r2SCAN run on Sr2ZnTeS5 in Cmc21 finished: me*[100] = 0.16 mₑ, electron effective mass me* along the c direction = 0.58 mₑ
HSE06 run on MnPtTiO6 in P-31c finished: magnitude of the largest Mn magnetic moment within atomic spheres = 2.64 μ_B